## melt-quenched amorphous 63.9Al2O3·23TiO2·13.1HfO2
r²SCAN results
remark: a learned potential made the glass
total dielectric constant (electronic + ionic): 11.6

## melt-quenched amorphous Ge9As9Te82
r²SCAN+rVV10 results
remark: a learned potential made the glass
density ρ: 5.520 g/cm^3
Young's modulus E: 17.9 GPa
average coordination number: 2.41
avg. bond length: 2.736 Å
formation energy relative to the pure elements: 0.106 eV atom⁻¹

## melt-quenched amorphous Ge10Sb22Se68
r²SCAN with HSE06's shift results
remark: a learned potential made the glass
n (λ = 1550 nm): 2.922

## amorphous In38Sn24Al21Ga17 oxide
r²SCAN results
remark: a learned potential made the glass
total dielectric constant (electronic + ionic): 13.8

## melt-quenched amorphous 44.5Nb2O5·43.8TiO2·11.7Ta2O5
r²SCAN+rVV10 results
remark: a learned potential made the glass
density ρ: 4.859 g/cm^3
Young's modulus E: 85.7 GPa
mean cationic coordination number ⟨CN⟩: 5.62
avg. bond length: 1.955 Å
formation energy relative to the pure elements: -2.98 eV atom⁻¹

## melt-quenched amorphous 84.7HfO2·5.8Y2O3·9.5TiO2
r²SCAN with HSE06's shift results
remark: a learned potential made the glass
calculated optical band gap (Tauc): 4.51 eV
n (λ = 633 nm): 2.100

## melt-quenched amorphous Al0.44Hf0.24Si0.21Y0.11O1.05N0.45
r²SCAN with HSE06's shift results
remark: a learned potential made the glass
calculated optical band gap (Tauc): 4.22 eV
n (λ = 633 nm): 1.964

## a-W58Ni42
r²SCAN results
remark: a learned potential made the glass
density ρ: 15.77 g/cm^3
average coordination number: 12.5
avg. bond length: 2.707 Å
formation energy relative to the pure elements: 0.238 eV atom⁻¹

## melt-quenched amorphous Ag22In11Se67
r²SCAN+rVV10 results
remark: a learned potential made the glass
density ρ: 5.845 g/cm^3
Young's modulus E: 28.8 GPa
avg. bond length: 2.647 Å
formation energy relative to the pure elements: -0.131 eV atom⁻¹

## melt-quenched amorphous Ge28Sb18Se54
r²SCAN+rVV10 results
remark: a learned potential made the glass
density ρ: 4.943 g/cm^3
Young's modulus E: 24.8 GPa
average coordination number: 2.79
avg. bond length: 2.532 Å
formation energy relative to the pure elements: -0.152 eV atom⁻¹

## melt-quenched amorphous Hf0.81Al0.13Si0.06O1.07N0.576
r²SCAN with HSE06's shift results
remark: a learned potential made the glass
calculated optical band gap (Tauc): 3.69 eV
n (λ = 633 nm): 2.275

## melt-quenched amorphous As20Sb40Te40
r²SCAN with HSE06's shift results
remark: a learned potential made the glass
n (λ = 1550 nm): 5.434

## melt-quenched amorphous ZrO2
r²SCAN results
remark: a learned potential made the glass
total dielectric constant (electronic + ionic): 25.9

## melt-quenched amorphous 89.5SiO2·10.5Y2O3
r²SCAN with HSE06's shift results
remark: a learned potential made the glass
calculated optical band gap (Tauc): 6.82 eV
n (λ = 633 nm): 1.575

## amorphous Zn72Ga20Al8 oxide
r²SCAN results
remark: a learned potential made the glass
total dielectric constant (electronic + ionic): 11.8

## melt-quenched amorphous As18Te67.2Se14.8
a learned potential results
density ρ: 5.416 g/cm^3
number density (ρ_N): 29.40 atoms/nm³
average coordination number: 2.417

## amorphous Si oxide
r²SCAN+rVV10 results
remark: a learned potential made the glass
density ρ: 2.171 g/cm^3
mean cationic coordination number ⟨CN⟩: 4.01
avg. bond length: 1.621 Å
formation energy relative to the pure elements: -2.97 eV atom⁻¹

## melt-quenched amorphous 55.6SrO·33.3SiO2·11.1Al2O3
a learned potential results
density ρ: 3.638 g/cm^3
number density (ρ_N): 65.71 atoms/nm³
mean cationic coordination number: 5.444

## melt-quenched amorphous Ge35Si15Te11Se39
r²SCAN+D3 results
remark: a learned potential made the glass
energy of formation (E_form): -0.115 eV atom⁻¹

## melt-quenched amorphous Si0.86Y0.14O1.761N0.112
r²SCAN+rVV10 results
remark: a learned potential made the glass
density ρ: 2.717 g/cm^3
Young's modulus E: 77.0 GPa
mean cationic coordination number ⟨CN⟩: 4.28
avg. bond length: 1.765 Å
formation energy relative to the pure elements: -2.93 eV atom⁻¹

## a-Fe55W14B31
r²SCAN results
remark: a learned potential made the glass
density ρ: 9.538 g/cm^3
average coordination number: 11.6
avg. bond length: 2.452 Å
formation energy relative to the pure elements: 0.0585 eV atom⁻¹

## melt-quenched amorphous 65.8SiO2·19.5Al2O3·14.8B2O3
r²SCAN+rVV10 results
remark: a learned potential made the glass
density ρ: 2.244 g/cm^3
Young's modulus E: 59.3 GPa
mean cationic coordination number ⟨CN⟩: 3.83
avg. bond length: 1.617 Å
formation energy relative to the pure elements: -2.90 eV atom⁻¹

## amorphous As26Ge22Te52
r²SCAN+rVV10 results
remark: a learned potential made the glass
density ρ: 5.294 g/cm^3
Young's modulus E: 22.8 GPa
average coordination number: 2.73
avg. bond length: 2.614 Å
formation energy relative to the pure elements: 0.0725 eV atom⁻¹

## melt-quenched amorphous 72.6SnO2·22.3Al2O3·5.1In2O3
r²SCAN+rVV10 results
remark: a learned potential made the glass
density ρ: 5.620 g/cm^3
Young's modulus E: 136 GPa
mean cationic coordination number ⟨CN⟩: 5.43
avg. bond length: 1.998 Å
formation energy relative to the pure elements: -2.20 eV atom⁻¹